compound, symmetry, theory, remark, result
Ta2V2C3(101) surface, #12, r2SCAN meta-GGA, -, E_surf 2.32 J m⁻²
Ni2Th7O12, Cmmm, r2SCAN meta-GGA, the magnetic order is undecided, largest atomic magnetic moment 0.14 μ_B; magnetisation μ0M 0.00 T; absolute value of the spin polarization at EF 0.00 %; ferromagnetic stabilization energy relative to the lowest competing magnetic order -1 meV per magnetic atom
Co9Ge2Si, #71, r2SCAN meta-GGA, -, volume per atom 11.1 Å³ per atom
Ag2GeTeS2(100) surface, #44, r2SCAN+rVV10, -, E_surf 0.41 J m⁻²